Calculated properties

Within MACE-MPA-0 (machine-learned potential), tetragonal V2Co4PtGeSi4 (I4mm, no. 107) is found to have a ΔH_f of -0.43 eV atom⁻¹.

Within r²SCAN, trigonal CsScMgF6 (P312, no. 149) is found to have a conduction-band effective mass of 2.90 m₀.

Within r²SCAN, tetragonal AgHg2AlSe4 (I-42m, no. 121) is found to have a volume per atom of 27.0 Å3/atom.

orthorhombic Cu4Al4Se7S (Imm2, no. 44) was studied in WC, where its harmonic mean of the directional hole effective masses equals 0.381 m₀.

Within AM05, Mn6ZnGe (P-6m2) is found to have a DOS within ~0.2 eV of E_F of 1.450 states/eV per atom, a DOS spin polarization near E_F of 52.11 % and a maximum atom-resolved spin moment of 1.125 Bohr magnetons.

Within GGA-PBEsol, MnFe4Co4Ni (P4mm) (on the lattice of MnFe4Pt4Ni) is found to have a net spin moment of 2.19 μB per atom.

cubic MgAu2Ga (Fm-3m, no. 225) was studied in WC, where its ΔH_f equals -0.42 eV atom⁻¹.

Ac2NOCl (P3m1) was studied in GGA-PBEsol, where its ΔH_f equals -2.42 eV atom⁻¹.

Within DFT-LDA, tetragonal In2GeF4 (I4/mmm, no. 139) is found to have a volume per atom of 15.7 Å3/atom.

Li4CdN2 (C2/m) (+2.4% biaxial strain in the (0001) plane) was studied in MN15-L (remark: doubtful), where its k (589 nm) equals 0.373.

cubic TaMo2 (Fd-3m, no. 227) was studied in GGA-PBEsol, where its bulk elastic modulus equals 250 GPa.

orthorhombic Na2FeBr4 (Cmmm, no. 65) (spins up-up-down) was studied in HLE17, where its net spin moment equals 0.19 μB per atom.

Within r²SCAN, V4W (I4/m) is found to have a calculated VBM–CBM gap of 0.00 eV.

Within GFN1-xTB (tight binding), orthorhombic Si2C3 (Imma, no. 74) (+2.4% biaxial strain in the (010) plane, other dimensions held) (remark: doubtful: the k-mesh, or the interpolation on it, may be too coarse) is found to have a DOS within ~0.2 eV of E_F of 0.216 states/eV per atom.

Within r²SCAN, trigonal Ba2SrZr2PbO9 (P-3m1, no. 164) (remark: doubtful) is found to have a harmonic mean of the directional hole effective masses of 1.267 m₀.

cubic platinum(II,IV) oxide (Pm-3n, no. 223) (-1.5% uniaxial strain along [001]) was studied in SG4, where its strain energy E_s equals 1.899 meV atom⁻¹ and its σ_uniaxial (tensile > 0) equals -3.115 GPa.

Within r²SCAN-L, trigonal Zr2PdNi3Al2 (P3m1, no. 156) (remark: doubtful: it includes the strain energy of another functional's geometry) is found to have a ΔH_f of -0.65 eV atom⁻¹.

triclinic C20H24N4O10 (P-1, no. 2) (at 1.5 GPa) was studied in r²SCAN+rVV10, where its conduction-band effective mass equals 4.47 m₀.

Within GGA-PBEsol, monoclinic Rb2ScSbSe4 (P2/m, no. 10) is found to have a Θ_D (elastic) of 241.5 K.

trigonal Ti2RhCu3Al2 (P3m1, no. 156) was studied in HSE, where its volume per atom equals 14.4 Å3/atom.

cubic Ca2BiTaO6 (Fm-3m, no. 225) was studied in GGA-PBEsol, where its ΔH_f equals -2.31 eV atom⁻¹.

Within GGA-PBEsol, orthorhombic Zr2N2Te (Immm, no. 71) is found to have a polycrystalline shear wave velocity of 2.867 km/s and a Θ_D (elastic) of 356.8 K.

Within HSE, rhombohedral Ca3Sc4O9 (R3, no. 146) is found to have a conduction-band effective mass of 2.05 m₀.

HfTiNbN3 (P3m1) was studied in PET-OMat-S (machine-learned potential), where its ΔH_f equals -1.51 eV atom⁻¹.